Computed values

Task: estimate the PBEsol result for Zr2CuSi4 (Cmcm, #63) (relaxed using the r2SCAN functional, c the shortest axis and b the longest).
Answer: average Fermi velocity 5.16 ×10⁵ m/s

Task: estimate the r2SCAN+rVV10 result for rutile TiO2 with 4 Ta for Ti and 1 Ti vacancy in 16 formula units (lowest arrangement found, stress-free, space group F222, the ideal rutile cell's axes a ≤ b) (remark: this method missed its lab check; the rutile cell can't hold a distortion that may lower it; functionals disagree on whether it's polar; undoped rutile TiO2 comes out much too soft).
Answer: soft-mode frequency along the a axis 22 cm-1, polar soft-mode frequency ωSM along b 22 cm-1, soft TO mode frequency for E ∥ c 71 cm-1, relative contribution of the soft mode to the lattice dielectric constant along a 0.85, soft-mode fraction of the ionic dielectric tensor component ε_ion,bb 0.85 and fractional soft-mode contribution to ε_ion along c 0.13

Task: estimate the HSE06 result for a Si dangling bond (backed by three Si) near the interface of Al2O3 on Si(001) (0.9 Å into the Si from interface 1, the upper (001) face of Si against Al2O3, total charge +1, reaction: Si-H + H in a bond of the channel → bare Si + H2) (remark: one path at one site in one model; an end point may not be fully relaxed; more than one step, with one saddle converged; this method missed its lab check).
Answer: energy of the activated complex (ref. neutral DB alone, H2(g) and one hole at the Si VB edge) 0.35 eV

Task: estimate the PBEsol result for the band of the skeletal bend at Si bonded to three C and O (mixed with the skeletal bend at In bonded to six O; antisymmetric In-O stretch of O bonded to two In and Si; the higher in wavenumber of 2 such; one mode per cell) at the reacting site after the step O-H* + SiMe3(NMe2) → O-SiMe3* + HNMe2 on bixbyite In2O3(111) hydroxylated to 3.4 bridging OH groups per nm² (cell area 1.8 nm²) (remark: not checked against measurements; the product may have lower forms; less sure, as it couples to atoms that were held).
Answer: infrared intensity I⊥ (per cell, field perpendicular to the surface plane) 0.4 km/mol

Q: What does HSE06 give for a Si vacancy near the interface of SiO2 on Si(001) under 1.5% biaxial compression (2.1 Å into the Si from interface 1, at a site bonded to 4 Si) (remark: one site in one model; this method missed its lab check; includes rebonding)?
A: The defect level for the vertical transition from charge -1 to 0, measured from the silicon valence band edge is 0.22 eV, the energy gained by relaxing the defect in charge state 0 from the geometry of charge state -1 is 0.40 eV and the mass-weighted atomic displacement on charge capture or emission, ΔQ (0/-1) is 9.5 amu^½ Å.

Task: estimate the r²SCAN result for Sc on Ga's site next to a vacancy of Ga in wurtzite GaN (P63mc) (net spin 2 μB at charge -1 and 1 μB at charge -2).
Answer: mass-weighted structural difference ΔQ = (Σ mi ΔR_i²)^½ between charge states -1 and -2 1.46 amu^½ Å and largest atom displacement on changing charge state, -1/-2 0.10 Å

Q: What does r²SCAN give for monoclinic P21/c HfO2 with 6.25% cation-site Ca doping and 3.12% of O sites vacant for charge compensation (fully relaxed, single Hf30Ca2O62 SQS) (remark: not checked against measurements)?
A: The average high-frequency dielectric constant ε∞ is 4.42.

Q: What does r2SCAN+rVV10 with HSE06 band edges give for substitutional chlorine in trigonal tellurium (remark: an unsure finite-size correction; spin-orbit coupling matters here, and is left out; a charge may not be stable; this method missed its lab check)?
A: The (+/0) defect level above the top of the valence band is 0.40 eV, the (+/0) defect level below the bottom of the conduction band is 0.21 eV, the (0/-) defect level above the top of the valence band is 0.46 eV and the (0/-) defect level below the bottom of the conduction band is 0.15 eV.